First-principles data

We ran r²SCAN on FeSi2 (space group Fm-3m) (+2.4% biaxial strain in the (001) plane) and found that its ρ is 4.807 g/cm^3, its average nearest-neighbor distance ⟨d$_{NN}$⟩ is 2.327 Å, its minimum distance from Si to its nearest neighbors is 2.327 Å, its longest Si–neighbour distance in the first coordination sphere is 2.327 Å and its strain component in the direction normal to (001) is -3.241 %. As measured, unstrained FeSi2 (Cmce) has a density of 4.74 g/cm³.
We ran r²SCAN on ordered LaIrGe$_{0.5}$Si$_{0.5}$ (space group P4mm, tetragonal) and found that its ρ is 9.524 g/cm^3, its average nearest-neighbor distance ⟨d$_{NN}$⟩ is 2.678 Å, its unit-cell edge length a is 4.141 Å, its unit-cell edge length c is 7.759 Å and its mean bond length between the Ir site and its 4 nearest neighbours is 2.489 Å.
We ran r²SCAN on TiNb$_2$ (space group I4/mmm, tetragonal) and found that its ρ is 7.316 g/cm^3, its average nearest-neighbor distance ⟨d$_{NN}$⟩ is 2.815 Å, its unit-cell edge length a is 3.309 Å, its unit-cell edge length c is 9.688 Å and its mean bond length between the Nb site and its 13 nearest neighbours is 3.004 Å.
We ran r²SCAN on stannite-type Cu$_2$HgSnSe$_4$ and found that its ρ is 6.410 g/cm^3, its average nearest-neighbor distance ⟨d$_{NN}$⟩ is 2.473 Å, its unit-cell edge length a is 5.864 Å, its unit-cell edge length c is 11.48 Å and its mean bond length between the Hg site and its 4 nearest neighbours is 2.685 Å. In the lab, it shows a density of 6.514 g/cm³ (tetragonal, calculated from lattice parameters, X-ray) and a = 5.818, c = 11.48 Å (stannite, 300 K).
When TiTa$_3$N$_4$ (space group P$\bar{6}$m2, hexagonal) is calculated with PBEsol, the ρ is 12.93 g/cm^3, the average nearest-neighbor distance ⟨d$_{NN}$⟩ is 2.184 Å, the unit-cell edge length a is 2.901 Å, the unit-cell edge length c is 11.40 Å and the mean bond length between the Ta site and its 6 nearest neighbours is 2.211 Å.
When ScY2AlO6 (space group C2/m) is calculated with HSE06, the ρ is 5.111 g/cm^3, the average nearest-neighbor distance ⟨d$_{NN}$⟩ is 1.983 Å, the unit-cell edge length a is 9.324 Å, the unit-cell parameter b is 5.383 Å, the unit-cell edge length c is 5.374 Å and the β angle of the conventional unit cell is 123.6 deg.
When MgAl$_2$O$_4$ spinel (space group Fd$\bar{3}$m, cubic) (-3% isotropic strain within the (110) plane) is calculated with r²SCAN, the ρ is 3.733 g/cm^3, the average nearest-neighbor distance ⟨d$_{NN}$⟩ is 1.884 Å, the minimum distance from O to its nearest neighbors is 1.877 Å, the longest O–neighbour distance in the first coordination sphere is 1.922 Å and the strain component in the direction normal to (110) is 2.078 %. Experiment gives unstrained MgAl2O4 (spinel, Fd-3m) a density of 3.578 g/cm³ (298 K).
We ran HSE06 on FrGaTe2 (space group P63/mmc) and found that its ρ is 6.493 g/cm^3, its average nearest-neighbor distance ⟨d$_{NN}$⟩ is 3.124 Å, its unit-cell edge length a is 4.244 Å, its unit-cell edge length c is 17.97 Å and its mean bond length between the Ga site and its 6 nearest neighbours is 2.879 Å.